Calculated properties

InGaZnO4 in the amorphous state, Zn atom (bonded to 4 O; 2.93 Å from the defect) at an O vacancy (charge 0; the missing O was bonded to 2 In and 2 Ga; nearest metals In at 1.6 Å, Ga at 2.0 Å, Ga at 2.4 Å, In at 2.6 Å and Zn at 2.9 Å)
functional: r²SCAN
remark: such values missed their lab check; a learned potential made the glass
⁶⁷Zn quadrupolar coupling constant C_Q: 29.9 MHz
quadrupole asymmetry parameter η: 0.55

a shorted capacitor of tetragonal (P4mm) PbTiO3 (001) between Ag(001) electrodes, 17 cation planes thick, ending in PbO, fcc Ag strained to fit the film, abrupt single-domain model
functional: TASK on r²SCAN+rVV10 geometries
remark: the same calculation in HSE06 missed its lab check; the electrode is strained by up to 5.0%; sensitive to the k-mesh; a band edge is near the Fermi level in r2SCAN+rVV10, so carriers may spill into the film
n-type Schottky barrier with polarisation pointing away from the interface: 1.82 eV
Φn (P pointing toward the interface): 0.11 eV
hole barrier height for polarization directed away from the interface: 0.66 eV
hole Schottky barrier height with polarization pointing toward the interface: 2.37 eV

cubic boron arsenide, P_B, q = +1, 1 unpaired spin, defect density 1e20 cm⁻³, without phonon-carrier scattering
functional: r²SCAN + T-matrix and Boltzmann transport
remark: this method missed its lab check on dopants that give free carriers; leaves out scattering by the defect's spin or reorientation; rough, as its electronic state depends on the k-points
phonon thermal conductivity at 300 K with the defect's mass mismatch but unchanged force constants: 751 W/mK
lattice thermal conductivity at 300 K with defect scattering from force-constant changes only: 122 W/mK

gas-phase DEA reaction IrO(OH) + e⁻ → Ir(OH)⁻ + O
functional: PBE0-D3(BJ)//ωB97X-D3(BJ)
remark: not checked against measurements; a ground state's spin is unsure
thermochemical threshold Eth(0 K): 4.43 eV

alpha-quartz SiO2 [P3221], Ga on Si's site next to P on Si's site, charge -1, spin 1/2, about C1 symmetry, nucleus: Si with 4 O at 1.61 to 1.62 Å, 3.03 Å from the atom with the most spin
functional: HSE
remark: this charge is never the stable one
atomic spin population (Voronoi partitioning): 0.004 electrons
integrated p spin density inside the atomic PAW sphere: 0.001 electrons
d-orbital spin population in the atom's PAW sphere: 0.002 electrons

aqueous Si(OH)-O at a corner of the prism Si6O9, on the edge between its two triangles, whose other corners bear H, before any attack on the bond shown by the dash
functional: B3LYP-D4/C-PCM
Si–O distance to the leaving group: 1.629 Å

Al(N(CH3)2)3F surface species on the Al-terminated (110) facet of Al3Ta
functional: rev-vdW-DF2
remark: this method missed its lab check
ΔEf (vs. Al(s), CH4(g), NH3(g), HF(g), H2(g)): 0.43 eV

InIrLi2 [F-43m], Fuchs–Sondheimer p = 0, no grain-boundary scattering, averaged over orientations
functional: r²SCAN with spin–orbit coupling + a Boltzmann size-effect model
remark: not checked against measurements; its bulk resistivity comes from a calculation that missed its lab check
thin-film resistivity at 295 K and 5 nm thickness: 20.1 μΩ-cm
thin-film resistivity at 295 K and 10 nm thickness: 14.8 μΩ-cm
thin-film resistivity at 295 K and 20 nm thickness: 12.0 μΩ-cm
thin-film resistivity at 295 K and 50 nm thickness: 10.2 μΩ-cm

MoF3 adsorbate on Mo(110)
functional: rev-vdW-DF2
remark: this method missed its lab check on binding energies; some starts fell apart, so it may be short-lived
harmonic ΔG_ads at 200 °C, 10 Pa: -2.86 eV
harmonic ΔG_ads at 300 °C, 10 Pa: -2.57 eV
harmonic ΔG_ads at 400 °C, 10 Pa: -2.29 eV

amorphous indium gallium zinc oxide with an atomic ratio of In:Ga:Zn = 4:1:1, In atom (bonded to 5 O at 2.08 to 2.19 Å), quenched, defect-free, sample ID 4
functional: LAK on r²SCAN geometries
remark: such values missed their lab check, which had only other elements; a learned potential made the glass
C_Q(¹¹⁵In): 115 MHz

gas-phase reaction ZnMe2(py) → ZnMe2 + pyridine, py: pyridine
functional: ωB97M(2)//PBE0-D3(BJ)
remark: not checked against measurements
bond dissociation enthalpy at 298 K: 40.8 kJ mol⁻¹

H-covered Si(110), reaction SiH3CH3(g) + H* → SiH2CH3* + H2(g) (exchange with a surface group; the molecule's Si atom gives one of its own H atoms to the leaving group, and takes the surface's) at a surface Si atom, 1.25 nm² cell
functional: r²SCAN+rVV10
Si-Si distance at the transition state (a bond that the reaction forms): 3.76 Å
TS bond length of the new Si-H bond: 2.68 Å
H-H distance at the transition state (a bond that the reaction forms): 1.08 Å
Si-H distance at the transition state (a bond that the reaction breaks, shortest of 3): 1.50 Å
Si-H distance at the transition state (a bond that the reaction breaks, longest of 3): 1.67 Å
lower bound on the magnitude of the unstable-mode frequency at the transition state: 956 cm^-1

atomic Si adsorbed on the Rh/Si-terminated (010) facet of RhSi (structure type MnP), ideal truncation of the bulk crystal
functional: r²SCAN
remark: not checked against measurements
E_f,eff (300 °C, stoichiometric bulk reference): 0.35 eV

rutile TiO2, (110) film at +3% biaxial strain, space group Ima2
functional: HSE06 on r²SCAN+rVV10 geometries
remark: not checked against measurements
computed E_gap: 3.5 eV

bare RuAl(110), surface Ru atom (bonded to 6 Al and 4 Ru, and to O of the adsorbate; level with the adsorbate-free surface's top heavy atom) beside reacted NO (split into N (on Al and Ru) and O (on Al and Ru)), coverage 1.00 per nm²
functional: RPBE ΔSCF on r²SCAN+rVV10 geometries
remark: its lab check passed, but had no case like this; its calibration, in a metal, may not carry over; other products may be lower
Ru 3d5/2 binding energy (referenced to the Fermi level, calibrated to one measured line): 278.71 eV

ScF3(100) at its fivefold site, reaction Sc(acac)2* + F* + Hacac(g) → Sc(acac)3* + HF(g) at a top Sc atom (originally bonded to 5 F), 1.62 nm² cell
functional: r²SCAN+rVV10
remark: not checked against measurements; a state may be metastable; crowded by its periodic images; includes a rearrangement of the surface
reaction energy for uptake of the ligand: 1.57 eV

the reaction cyclo[CH2CH2CH2CH2CH2CH]* → cyclo[CH2CH2CH2CH2CHCH]* + H* on Si-terminated Mo3Si(110)
functional: harmonic transition-state theory on RPBE//rev-vdW-DF2
log10 kf(200 °C) in s⁻¹: 2.0
log10 kf(300 °C) in s⁻¹: 4.0
log10 kf(400 °C) in s⁻¹: 5.4
log10 of the reverse reaction rate per site in s⁻¹ at unit coverages and 300 °C: 9.3

gaseous ZnEt2(OMe2), name: (dimethyl ether)diethylzinc
functional: ωB97X-D3(BJ)
Zn Hirshfeld charge: 0.43 e
Hirshfeld group charge per CH2CH3 unit: -0.28 e
Hirshfeld charge on the dimethyl ether ligand: 0.12 e

clean Cu(111) compared with amorphous SiO2 with an OH density of 4.1 nm⁻², initial uptake of Hf(NO3)4 after the inhibitor bis(dimethylamino)dimethylsilane (100 Pa; a layer with a one-molecule gap in each cell wherever it stays), 10 Pa precursor partial pressure
functional: transition-state theory on rev-vdW-DF2//r²SCAN+rVV10 (no better than guessing on published processes)
remark: this method missed its lab check on sticking probabilities; first steps on ideal surfaces, not a film's selectivity; one patch of a glass that a learned potential made; the slab has a lower form; this approach missed its lab check on selectivity; uptake on Cu(111) may be too high; uptake on SiO2 may be too high
decadic logarithm of the uptake rate ratio r(Cu(111))/r(SiO2) at 150 °C: 3.5
decadic logarithm of the uptake rate ratio r(Cu(111))/r(SiO2) at 250 °C: 3.9

perovskite SrTiO3 with 3 Ba for Sr in 4 formula units, lowest arrangement found, (001) film at -1% biaxial strain, space group P4mm, pseudocubic axes a ≤ b
functional: LDA
remark: not checked against measurements; functionals give different space groups; for one orientation of the dopants; omits the quantum motion that keeps real SrTiO3 non-polar; includes local shifts around the defects
mean Ti polar displacement along the a axis: 0.000 Å
mean Ti polar displacement ⟨ub⟩: 0.000 Å
average polar displacement of Ti along c: 0.118 Å

electron-impact dissociative attachment of CHFBrI gas forming CHFI and Br⁻
functional: r²SCAN-D4//ωB97X-D3(BJ)
remark: not checked against measurements
thermochemical threshold Eth(0 K): -0.69 eV

HfCpN adsorbed on Hf/N-terminated HfN(100)
functional: rev-vdW-DF2
remark: the program warned about an electronic state
internal Hf-N bond length of the adsorbate: 1.93 Å

SiH4 on clean α-Al2O3(0001), not dissociated, surface concentration 0.73E14 cm-2
functional: RPA@PBEsol//r²SCAN+rVV10
remark: not checked against measurements; at best metastable, as a reacted form is lower in r2SCAN+rVV10
Ead (negative values indicate attraction to the surface): -0.38 eV

N dangling bond (backed by two Si and one Al) near the interface of Si3N4 on the polar faces of Al0.25Ga0.75N, 1.2 Å into the amorphous Si3N4 from interface 1, the metal face, (0001), of Al0.25Ga0.75N against Si3N4, total charge 0, reaction: N-H + H′2 → N-H′ + HH′
functional: r²SCAN
remark: one path at one site in one model; an end point may not be fully relaxed; more than one step, with one saddle converged; the path dips below its end; only H's modes are counted; not checked against measurements
ΔE_ZPE‡ (forward, H): -0.137 eV
forward-barrier shift from zero-point motion with deuterium: -0.097 eV
change in reverse barrier height due to zero-point energy, H case: -0.138 eV
ZPVE correction to the reverse reaction barrier with D: -0.097 eV
zero-point energy correction to the reaction energy, with hydrogen: 0.000 eV
zero-point energy correction to the reaction energy, with deuterium: 0.000 eV